Computed values

formula & symmetry & system & theory & remark & result & experimental value \\
\hline
CdHgS$_{4}$Zn$_{2}$ & P-42m, No. 111 & under +3.6% shear between [110] and [001] & PET-OMAD-S (machine-learned potential) & - & lowest optical phonon at the zone centre (negative if imaginary) 41.17 cm⁻¹ & - \\
AuF$_{6}$Rb & R-3m, No. 166 & - & DFT-LDA & - & elastic constant C13 16.17 GPa; elastic constant C33 69.24 GPa; elastic constant C44 1.29 GPa; Poisson's ratio (Hill average) 0.392; longitudinal speed of sound in a polycrystal 2.953 km/s; transverse speed of sound in a polycrystal 1.243 km/s & - \\
Pt2AuZn3 & P4/mmm & - & DFT-LDA & - & formation energy -0.45 eV/atom & - \\
NO$_{5}$V & P4/nmm, No. 129 & - & BEEF-vdW & without LO-TO splitting & highest zone-center phonon 1073 cm-1 & - \\
C15 TiCo2 & Fd-3m & +5.4% shear strain between [001] and [110] & SG4 & without LO-TO splitting & highest zone-center phonon 401 cm-1 & - \\
B$_{2}$CNi$_{2}$Y & I4/mmm, No. 139 & -2.4% equibiaxial strain in (100) & HSE06 hybrid DFT & - & density of states within about 0.2 eV of the Fermi level 0.327 states/eV per atom & - \\
CdS$_{2}$SeZn$_{2}$ & C222, No. 21 & - & r2SCAN meta-GGA & doubtful: two programs disagree under PBEsol & static dielectric constant 18.4 & - \\
PtSe2 & Fd-3m & - & HSE12 & - & calculated smallest direct gap 1.843 eV & - \\
CO$_{3}$Ta$_{4}$ & Pm-3m, No. 221 & - & DFT-LDA & doubtful: it includes the strain energy of another functional's geometry & energy of mixing from TaC and TaO in the Fm-3m structure -38.06 meV/atom & - \\
S$_{3}$TeVZr & P3m1, No. 156 & - & vdW-DF2 & - & magnetic moment 0.19 μB/atom & - \\
InMgPdRu & F-43m, No. 216 & -1.6% equibiaxial strain in (111) & HSE06 hybrid DFT & - & calculated band gap 0.00 eV & - \\
AsB$_{5}$PSb$_{3}$ & R3m, No. 160 & -0.75% equibiaxial strain in (10-10) & DFT (PBEsol) & - & calculated smallest direct gap 0.961 eV & - \\
TlPF4 & C2 & - & WC & doubtful & hole mass (harmonic mean over directions) 2.901 m_e & - \\
NiZnSi & Pmmm & - & HSE06 hybrid DFT & - & volume 14.0 Å³/atom & - \\
Er$_{2}$PdAg & P4/mmm & - & MS1 & - & magnetic moment 1.42 μB/atom & - \\
LaSc$_{4}$ & I4/m, No. 87 & - & vdW-DF-C09 & - & calculated band gap 0.00 eV & - \\
AlB$_{4}$N$_{5}$ & R3m, No. 160 & ε$_{biax}$ = +1% in the (0001) plane, all other strains zero & HSE06 hybrid DFT & - & calculated smallest direct gap 5.644 eV & - \\
Ga3PAsSb & P3m1 & - & r2SCAN meta-GGA & - & density of states within about 0.2 eV of the Fermi level 0.016 states/eV per atom & - \\
AlAu$_{5}$Hf & P4/mmm, No. 123 & cell parameters taken from HfPt$_{5}$Al & DFT (PBEsol) & - & density of states within about 0.2 eV of the Fermi level 0.563 states/eV per atom & - \\
AlIn$_{2}$P$_{2}$Sb & P-3m1, No. 164 & - & PET-MAD-S 1.6 (machine-learned potential) & - & lowest optical phonon at the zone centre (negative if imaginary) 55.26 cm⁻¹ & - \\
InN$_{4}$Sc$_{3}$ & I4/mmm, No. 139 & - & r2SCAN meta-GGA & without LO-TO splitting & highest zone-center phonon 531 cm-1 & - \\
In$_{2}$O$_{3}$ & Pnnm, No. 58 & - & DFT (PBEsol) & - & elastic Debye temperature 247.3 K & - \\
H$_{5}$IrSr$_{2}$ & I4mm, No. 107 & - & r2SCAN meta-GGA & - & lattice constant a 5.330 Å; lattice constant c 7.838 Å; density 5.556 g/cm³; mean distance to the nearest neighbour 1.942 Å & H5IrSr2 (fluorite-type metal lattice, Fm-3m): density 5.46 g/cm³ \\
AsCdLuS & R3m, No. 160 & cell parameters taken from CdInAsS & HSE06 hybrid DFT & - & calculated smallest direct gap 2.214 eV & - \\